Relaxed structures from a DFT study of Ni(CH2CHCH2)Cp adsorbed on Si-terminated NiSi2(111) precovered with 5.2 H per nm²

They can include metastable forms and reference structures, such as a clean host or a free molecule. Learned potentials proposed many of the starting structures, and made any amorphous part.

A slab (C8H16Ni37Si72), relaxed in rev-vdW-DF2 with the first 54 atoms held:
133
Lattice="11.5344 0 0 -5.7672 9.9891 0 0 0 30" pbc="T T F"
Si 0 2.22 6
Si 3.845 2.22 6
Si 7.69 2.22 6
Si -1.922 5.55 6
Si 1.922 5.55 6
Si 5.767 5.55 6
Si -3.845 8.879 6
Si 0 8.879 6
Si 3.845 8.879 6
Ni 1.922 1.11 6.785
Ni 5.767 1.11 6.785
Ni 9.612 1.11 6.785
Ni 0 4.44 6.785
Ni 3.845 4.44 6.785
Ni 7.69 4.44 6.785
Ni -1.922 7.769 6.785
Ni 1.922 7.769 6.785
Ni 5.767 7.769 6.785
Si 0 0 7.57
Si 3.845 0 7.57
Si 7.69 0 7.57
Si -1.922 3.33 7.57
Si 1.922 3.33 7.57
Si 5.767 3.33 7.57
Si -3.845 6.659 7.57
Si 0 6.659 7.57
Si 3.845 6.659 7.57
Si 1.922 1.11 9.139
Si 5.767 1.11 9.139
Si 9.612 1.11 9.139
Si 0 4.44 9.139
Si 3.845 4.44 9.139
Si 7.69 4.44 9.139
Si -1.922 7.769 9.139
Si 1.922 7.769 9.139
Si 5.767 7.769 9.139
Ni 0 0 9.924
Ni 3.845 0 9.924
Ni 7.69 0 9.924
Ni -1.922 3.33 9.924
Ni 1.922 3.33 9.924
Ni 5.767 3.33 9.924
Ni -3.845 6.659 9.924
Ni 0 6.659 9.924
Ni 3.845 6.659 9.924
Si 0 2.22 10.709
Si 3.845 2.22 10.709
Si 7.69 2.22 10.709
Si -1.922 5.55 10.709
Si 1.922 5.55 10.709
Si 5.767 5.55 10.709
Si -3.845 8.879 10.709
Si 0 8.879 10.709
Si 3.845 8.879 10.709
Si -1.89 3.309 12.289
Si 1.949 3.311 12.29
Si 5.794 3.309 12.293
Si -3.815 6.643 12.294
Si 0.034 6.639 12.279
Si 3.87 6.639 12.29
Si -5.739 9.976 12.298
Si -1.897 9.974 12.291
Si 1.949 9.972 12.29
Ni 0.032 2.208 13.05
Ni 3.874 2.2 13.04
Ni 7.719 2.199 13.044
Ni -1.878 5.525 13.022
Ni 1.951 5.527 13.036
Ni 5.795 5.524 13.047
Ni 0.031 8.858 13.022
Ni 3.865 8.859 13.042
Ni -3.815 8.87 13.053
Si 1.955 1.102 13.832
Si 5.794 1.084 13.797
Si 9.649 1.092 13.787
Si 3.868 4.415 13.807
Si 7.734 4.423 13.781
Si -1.889 7.745 13.786
Si 1.95 7.743 13.819
Si 5.794 7.749 13.779
Si 0.041 4.418 13.851
Si -1.862 5.502 15.447
Si 0.05 8.85 15.442
Si 0.062 2.209 15.528
Si 3.882 2.193 15.516
Si 7.738 2.187 15.509
Si 1.985 5.498 15.463
Si 5.823 5.522 15.508
Si 3.879 8.847 15.505
Si -3.798 8.863 15.51
Ni 5.813 1.07 16.042
Ni 9.661 1.083 16.027
Ni 7.757 4.412 16.022
Ni -1.876 7.723 16.032
Ni 5.806 7.745 16.019
Ni 1.97 1.102 16.092
Ni 0.07 4.419 16.127
Ni 3.911 4.399 16.055
Ni 1.962 7.724 16.079
Si 0.015 6.655 16.835
Si -1.874 3.296 16.904
Si 5.844 3.293 16.891
Si -3.799 6.628 16.876
Si 3.892 6.603 16.912
Si -1.859 9.935 16.875
Si -5.734 9.955 16.882
Si 1.97 9.957 16.901
Si 2.024 3.367 17.095
H 7.785 0.012 18.408
H 9.616 3.243 18.411
H 5.908 3.344 18.395
H 7.677 6.656 18.383
H -1.863 9.789 18.37
H 5.745 9.912 18.39
H 1.352 5.935 18.578
C 4.155 6.419 18.798
H 1.924 0.984 18.926
H 5.166 5.981 18.892
H 4.246 7.45 19.199
Ni 2.524 3.71 19.33
H 4.509 1.639 19.451
C 1.803 5.56 19.497
C 2.259 1.692 19.677
C 3.185 5.676 19.682
C 3.633 2.021 19.967
H 1.122 5.516 20.35
C 1.419 2.361 20.625
H 0.334 2.304 20.666
H 3.549 5.609 20.714
C 3.623 2.93 21.044
C 2.259 3.136 21.453
H 4.498 3.4 21.488
H 1.935 3.814 22.239

A slab (C8H16Ni37Si72), relaxed in rev-vdW-DF2 with the first 54 atoms held:
133
Lattice="11.5344 0 0 -5.7672 9.9891 0 0 0 30" pbc="T T F"
Si 0 2.22 6
Si 3.845 2.22 6
Si 7.69 2.22 6
Si -1.922 5.55 6
Si 1.922 5.55 6
Si 5.767 5.55 6
Si -3.845 8.879 6
Si 0 8.879 6
Si 3.845 8.879 6
Ni 1.922 1.11 6.785
Ni 5.767 1.11 6.785
Ni 9.612 1.11 6.785
Ni 0 4.44 6.785
Ni 3.845 4.44 6.785
Ni 7.69 4.44 6.785
Ni -1.922 7.769 6.785
Ni 1.922 7.769 6.785
Ni 5.767 7.769 6.785
Si 0 0 7.57
Si 3.845 0 7.57
Si 7.69 0 7.57
Si -1.922 3.33 7.57
Si 1.922 3.33 7.57
Si 5.767 3.33 7.57
Si -3.845 6.659 7.57
Si 0 6.659 7.57
Si 3.845 6.659 7.57
Si 1.922 1.11 9.139
Si 5.767 1.11 9.139
Si 9.612 1.11 9.139
Si 0 4.44 9.139
Si 3.845 4.44 9.139
Si 7.69 4.44 9.139
Si -1.922 7.769 9.139
Si 1.922 7.769 9.139
Si 5.767 7.769 9.139
Ni 0 0 9.924
Ni 3.845 0 9.924
Ni 7.69 0 9.924
Ni -1.922 3.33 9.924
Ni 1.922 3.33 9.924
Ni 5.767 3.33 9.924
Ni -3.845 6.659 9.924
Ni 0 6.659 9.924
Ni 3.845 6.659 9.924
Si 0 2.22 10.709
Si 3.845 2.22 10.709
Si 7.69 2.22 10.709
Si -1.922 5.55 10.709
Si 1.922 5.55 10.709
Si 5.767 5.55 10.709
Si -3.845 8.879 10.709
Si 0 8.879 10.709
Si 3.845 8.879 10.709
Si -1.898 3.315 12.277
Si 1.959 3.31 12.295
Si 5.792 3.307 12.294
Si -3.818 6.642 12.29
Si 0.03 6.648 12.293
Si 3.871 6.644 12.296
Si -5.739 9.973 12.287
Si -1.887 9.968 12.3
Si 1.946 9.979 12.291
Ni 0.028 2.202 13.013
Ni 7.716 2.208 13.025
Ni -1.895 5.533 13.024
Ni 5.799 5.527 13.046
Ni -3.812 8.86 13.041
Ni 0.038 8.864 13.05
Ni 3.869 8.869 13.037
Ni 3.883 2.184 13.063
Ni 1.95 5.536 13.054
Si 1.942 1.092 13.801
Si 9.637 1.099 13.806
Si 0.028 4.417 13.788
Si 3.879 4.412 13.787
Si 7.721 4.416 13.822
Si -1.885 7.753 13.798
Si 1.955 7.759 13.825
Si 5.793 7.754 13.767
Si 5.819 1.09 13.86
Si 0.049 2.191 15.438
Si -1.874 5.538 15.437
Si 3.904 2.165 15.542
Si 7.731 2.189 15.469
Si 1.98 5.522 15.514
Si 5.817 5.509 15.512
Si -3.809 8.85 15.513
Si 0.078 8.87 15.539
Si 3.879 8.876 15.49
Ni 1.942 1.073 16.046
Ni 0.045 4.403 16.036
Ni 3.896 4.391 16.027
Ni 5.8 7.739 15.999
Ni -1.867 7.754 16.04
Ni 5.848 1.075 16.128
Ni 9.662 1.116 16.055
Ni 7.748 4.418 16.081
Ni 1.982 7.749 16.085
Si -1.867 3.34 16.832
Si 1.963 3.291 16.887
Si 5.825 3.305 16.938
Si -3.798 6.648 16.887
Si 0.039 6.611 16.855
Si 3.908 6.623 16.886
Si -1.897 9.963 16.914
Si 5.756 9.961 16.924
Si 2.079 9.983 17.103
H 3.754 0.01 18.417
H 1.982 3.331 18.395
H 5.75 3.394 18.442
H 0.018 6.502 18.353
H 3.964 6.593 18.393
H -3.881 6.73 18.392
H -0.01 8.776 18.661
H 9.737 2.002 18.834
C 5.694 9.697 18.832
H 5.917 8.627 18.978
H 0.817 0.255 19.205
Ni 2.494 9.86 19.36
C 0.643 9.006 19.497
C 10.299 0.108 19.714
C 9.601 1.324 19.679
H 1.81 7.094 19.765
H 5.733 1.087 20.076
C 1.57 8.095 20.112
C 6.355 0.22 20.284
H 9.275 1.804 20.604
H 4.604 9.607 20.692
C 2.106 8.752 21.24
C 7.267 0.06 21.348
H 2.869 8.354 21.906
H 7.506 0.805 22.103

A slab (C8H16Ni37Si72), relaxed in rev-vdW-DF2 with the first 54 atoms held:
133
Lattice="11.5344 0 0 -5.7672 9.9891 0 0 0 30" pbc="T T F"
Si 0 2.22 6
Si 3.845 2.22 6
Si 7.69 2.22 6
Si -1.922 5.55 6
Si 1.922 5.55 6
Si 5.767 5.55 6
Si -3.845 8.879 6
Si 0 8.879 6
Si 3.845 8.879 6
Ni 1.922 1.11 6.785
Ni 5.767 1.11 6.785
Ni 9.612 1.11 6.785
Ni 0 4.44 6.785
Ni 3.845 4.44 6.785
Ni 7.69 4.44 6.785
Ni -1.922 7.769 6.785
Ni 1.922 7.769 6.785
Ni 5.767 7.769 6.785
Si 0 0 7.57
Si 3.845 0 7.57
Si 7.69 0 7.57
Si -1.922 3.33 7.57
Si 1.922 3.33 7.57
Si 5.767 3.33 7.57
Si -3.845 6.659 7.57
Si 0 6.659 7.57
Si 3.845 6.659 7.57
Si 1.922 1.11 9.139
Si 5.767 1.11 9.139
Si 9.612 1.11 9.139
Si 0 4.44 9.139
Si 3.845 4.44 9.139
Si 7.69 4.44 9.139
Si -1.922 7.769 9.139
Si 1.922 7.769 9.139
Si 5.767 7.769 9.139
Ni 0 0 9.924
Ni 3.845 0 9.924
Ni 7.69 0 9.924
Ni -1.922 3.33 9.924
Ni 1.922 3.33 9.924
Ni 5.767 3.33 9.924
Ni -3.845 6.659 9.924
Ni 0 6.659 9.924
Ni 3.845 6.659 9.924
Si 0 2.22 10.709
Si 3.845 2.22 10.709
Si 7.69 2.22 10.709
Si -1.922 5.55 10.709
Si 1.922 5.55 10.709
Si 5.767 5.55 10.709
Si -3.845 8.879 10.709
Si 0 8.879 10.709
Si 3.845 8.879 10.709
Si -1.889 3.308 12.304
Si 1.946 3.315 12.293
Si 5.79 3.307 12.29
Si -3.799 6.639 12.296
Si 0.025 6.635 12.291
Si 3.871 6.637 12.289
Si -5.728 9.979 12.29
Si -1.895 9.981 12.276
Si 1.944 9.969 12.286
Ni 3.866 2.205 13.034
Ni 7.707 2.19 13.047
Ni 1.951 5.533 13.039
Ni 5.799 5.525 13.03
Ni -3.796 8.871 13.035
Ni 0.018 8.862 13.018
Ni 3.874 8.862 13.031
Ni 0.042 2.2 13.054
Ni -1.877 5.521 13.075
Si 5.812 7.753 13.732
Si 1.962 1.095 13.85
Si 5.781 1.087 13.811
Si 9.647 1.098 13.78
Si 3.872 4.417 13.814
Si 7.72 4.412 13.79
Si -1.88 7.745 13.829
Si 1.939 7.753 13.769
Si 0.054 4.411 13.861
Si 0.033 8.851 15.448
Si 0.092 2.194 15.536
Si 3.875 2.218 15.469
Si 7.722 2.176 15.514
Si -1.841 5.496 15.548
Si 1.97 5.519 15.516
Si 5.834 5.51 15.491
Si -3.763 8.856 15.466
Si 3.897 8.857 15.458
Ni 9.671 1.088 16.018
Ni 7.737 4.389 16.035
Ni 5.845 7.737 15.956
Ni 1.955 7.762 16.002
Ni 1.994 1.074 16.126
Ni 5.783 1.074 16.061
Ni 0.098 4.385 16.131
Ni 3.902 4.447 16.064
Ni -1.861 7.727 16.096
Si 3.905 6.7 16.816
Si 5.803 9.919 16.827
Si -1.88 3.288 16.898
Si 5.77 3.297 16.931
Si -3.805 6.618 16.87
Si 0.082 6.635 16.93
Si -1.85 9.948 16.923
Si 1.972 9.96 16.878
Si 2.096 3.303 17.121
H 3.928 6.966 18.295
H 5.692 9.753 18.315
H 7.768 0.013 18.386
H 9.549 3.312 18.403
H 0.105 6.644 18.439
H 7.644 6.58 18.375
H -0.006 2.035 18.729
C 5.822 3.121 18.846
H 3.927 5.186 18.893
H 6.247 2.119 19.018
H 6.597 3.845 19.168
H 1.865 0.19 19.447
Ni 2.576 2.975 19.351
C 0.718 2.135 19.532
C 4.619 3.337 19.733
C 3.82 4.488 19.718
C 1.673 1.138 19.942
H 0.138 4.111 20.443
C 0.755 3.216 20.477
H 3.441 4.923 20.646
H 4.717 2.809 20.688
C 2.318 1.63 21.094
C 1.75 2.905 21.428
H 3.123 1.134 21.632
H 2.07 3.54 22.25

A slab (C8H16Ni37Si72), relaxed in rev-vdW-DF2 with the first 54 atoms held:
133
Lattice="11.5344 0 0 -5.7672 9.9891 0 0 0 30" pbc="T T F"
Si 0 2.22 6
Si 3.845 2.22 6
Si 7.69 2.22 6
Si -1.922 5.55 6
Si 1.922 5.55 6
Si 5.767 5.55 6
Si -3.845 8.879 6
Si 0 8.879 6
Si 3.845 8.879 6
Ni 1.922 1.11 6.785
Ni 5.767 1.11 6.785
Ni 9.612 1.11 6.785
Ni 0 4.44 6.785
Ni 3.845 4.44 6.785
Ni 7.69 4.44 6.785
Ni -1.922 7.769 6.785
Ni 1.922 7.769 6.785
Ni 5.767 7.769 6.785
Si 0 0 7.57
Si 3.845 0 7.57
Si 7.69 0 7.57
Si -1.922 3.33 7.57
Si 1.922 3.33 7.57
Si 5.767 3.33 7.57
Si -3.845 6.659 7.57
Si 0 6.659 7.57
Si 3.845 6.659 7.57
Si 1.922 1.11 9.139
Si 5.767 1.11 9.139
Si 9.612 1.11 9.139
Si 0 4.44 9.139
Si 3.845 4.44 9.139
Si 7.69 4.44 9.139
Si -1.922 7.769 9.139
Si 1.922 7.769 9.139
Si 5.767 7.769 9.139
Ni 0 0 9.924
Ni 3.845 0 9.924
Ni 7.69 0 9.924
Ni -1.922 3.33 9.924
Ni 1.922 3.33 9.924
Ni 5.767 3.33 9.924
Ni -3.845 6.659 9.924
Ni 0 6.659 9.924
Ni 3.845 6.659 9.924
Si 0 2.22 10.709
Si 3.845 2.22 10.709
Si 7.69 2.22 10.709
Si -1.922 5.55 10.709
Si 1.922 5.55 10.709
Si 5.767 5.55 10.709
Si -3.845 8.879 10.709
Si 0 8.879 10.709
Si 3.845 8.879 10.709
Si -1.889 3.316 12.282
Si 1.951 3.312 12.276
Si 5.804 3.31 12.29
Si -3.809 6.639 12.296
Si 0.028 6.637 12.277
Si 3.871 6.64 12.295
Si -5.737 9.98 12.294
Si -1.889 9.971 12.287
Si 1.951 9.976 12.289
Ni 0.032 2.213 13.039
Ni 3.881 2.2 13.028
Ni 7.727 2.203 13.043
Ni -1.882 5.527 13.042
Ni 1.943 5.522 13.037
Ni 0.033 8.859 13.034
Ni 5.802 5.518 13.06
Ni -3.8 8.868 13.058
Ni 3.867 8.873 13.059
Si 5.801 7.752 13.742
Si 1.954 1.105 13.817
Si 5.804 1.091 13.789
Si 9.652 1.106 13.846
Si 3.869 4.416 13.817
Si 7.739 4.417 13.843
Si -1.88 7.74 13.824
Si 1.95 7.742 13.814
Si 0.03 4.418 13.877
Si 1.959 5.51 15.443
Si 0.047 2.208 15.458
Si 3.904 2.187 15.462
Si 7.753 2.199 15.498
Si -1.85 5.501 15.466
Si 5.827 5.504 15.518
Si -3.776 8.854 15.506
Si 0.052 8.851 15.468
Si 3.884 8.863 15.518
Ni 5.824 1.081 16.03
Ni 5.814 7.739 15.969
Ni 1.975 1.098 16.075
Ni 9.673 1.103 16.118
Ni 3.885 4.404 16.076
Ni 7.766 4.41 16.111
Ni -1.853 7.723 16.085
Ni 1.963 7.725 16.074
Ni 0.054 4.403 16.187
Si 2.003 3.296 16.892
Si 5.817 3.285 16.91
Si 0.065 6.649 16.907
Si 3.905 6.632 16.875
Si -3.809 6.653 16.875
Si -5.699 9.938 16.875
Si -1.86 9.965 16.911
Si 1.959 9.957 16.903
Si -1.876 3.296 17.031
H 5.771 3.267 18.419
H 4.039 6.723 18.373
H 7.544 6.819 18.359
H 5.885 9.73 18.365
H 1.898 9.919 18.407
H -1.875 9.968 18.419
H 0.283 2.3 18.826
H 9.625 0.994 19.041
H -1.727 5.787 18.971
H 7.495 4.365 19.218
C -2.058 5.223 19.84
C 0.196 2.471 19.901
C 8.264 4.485 19.975
C 9.673 1.226 20.108
Ni -1.647 3.231 20.184
H 1.043 2.988 20.358
H 8.905 0.761 20.731
C -0.642 1.647 20.694
C -1.349 5.122 21.086
C 8.234 3.943 21.306
H -0.375 5.561 21.288
H 7.446 3.309 21.706
H -0.473 1.548 21.77
C -2.144 4.382 22.004
H -1.872 4.123 23.024

A slab (H6Ni36Si72), relaxed in rev-vdW-DF2 with the first 54 atoms held:
114
Lattice="11.5344 0 0 -5.7672 9.9891 0 0 0 30" pbc="T T F"
Si 0 2.22 6
Si 3.845 2.22 6
Si 7.69 2.22 6
Si -1.922 5.55 6
Si 1.922 5.55 6
Si 5.767 5.55 6
Si -3.845 8.879 6
Si 0 8.879 6
Si 3.845 8.879 6
Ni 1.922 1.11 6.785
Ni 5.767 1.11 6.785
Ni 9.612 1.11 6.785
Ni 0 4.44 6.785
Ni 3.845 4.44 6.785
Ni 7.69 4.44 6.785
Ni -1.922 7.769 6.785
Ni 1.922 7.769 6.785
Ni 5.767 7.769 6.785
Si 0 0 7.57
Si 3.845 0 7.57
Si 7.69 0 7.57
Si -1.922 3.33 7.57
Si 1.922 3.33 7.57
Si 5.767 3.33 7.57
Si -3.845 6.659 7.57
Si 0 6.659 7.57
Si 3.845 6.659 7.57
Si 1.922 1.11 9.139
Si 5.767 1.11 9.139
Si 9.612 1.11 9.139
Si 0 4.44 9.139
Si 3.845 4.44 9.139
Si 7.69 4.44 9.139
Si -1.922 7.769 9.139
Si 1.922 7.769 9.139
Si 5.767 7.769 9.139
Ni 0 0 9.924
Ni 3.845 0 9.924
Ni 7.69 0 9.924
Ni -1.922 3.33 9.924
Ni 1.922 3.33 9.924
Ni 5.767 3.33 9.924
Ni -3.845 6.659 9.924
Ni 0 6.659 9.924
Ni 3.845 6.659 9.924
Si 0 2.22 10.709
Si 3.845 2.22 10.709
Si 7.69 2.22 10.709
Si -1.922 5.55 10.709
Si 1.922 5.55 10.709
Si 5.767 5.55 10.709
Si -3.845 8.879 10.709
Si 0 8.879 10.709
Si 3.845 8.879 10.709
Si -1.889 3.314 12.288
Si 1.954 3.316 12.277
Si 5.798 3.312 12.286
Si -3.815 6.643 12.297
Si 0.032 6.641 12.279
Si 3.872 6.639 12.277
Si -5.736 9.971 12.296
Si -1.893 9.971 12.297
Si 1.953 9.968 12.288
Ni 0.037 2.212 13.04
Ni 3.877 2.213 13.039
Ni -1.879 5.529 13.04
Ni 1.954 5.531 13.039
Ni 5.789 5.525 13.039
Ni 0.039 8.852 13.04
Ni 3.869 8.851 13.04
Ni 7.724 2.2 13.051
Ni -3.814 8.861 13.07
Si 1.959 1.098 13.815
Si 5.794 1.086 13.786
Si 9.654 1.085 13.785
Si 0.041 4.424 13.85
Si 7.724 4.428 13.786
Si -1.883 7.747 13.818
Si 1.956 7.741 13.85
Si 5.796 7.744 13.815
Si 3.872 4.424 13.851
Si 1.978 5.517 15.427
Si 0.054 2.196 15.478
Si 3.903 2.193 15.479
Si 7.746 2.187 15.521
Si -1.862 5.513 15.479
Si 5.819 5.512 15.479
Si -3.788 8.847 15.537
Si 0.062 8.845 15.479
Si 3.892 8.844 15.478
Ni 5.819 1.074 16.026
Ni 9.673 1.075 16.026
Ni 7.747 4.412 16.025
Ni 1.979 1.094 16.073
Ni 0.068 4.416 16.133
Ni 3.89 4.413 16.134
Ni -1.853 7.729 16.077
Ni 1.977 7.722 16.133
Ni 5.809 7.729 16.073
Si -1.881 3.288 16.903
Si 1.978 3.29 16.91
Si 5.84 3.287 16.907
Si -3.79 6.616 16.904
Si 0.048 6.632 16.903
Si 3.907 6.631 16.91
Si -5.719 9.961 16.9
Si -1.858 9.963 16.905
Si 1.979 9.974 16.904
H 7.745 0.042 18.407
H 5.88 3.264 18.41
H 9.603 3.261 18.407
H -3.799 6.639 18.408
H -5.707 9.954 18.404
H -1.883 9.959 18.409
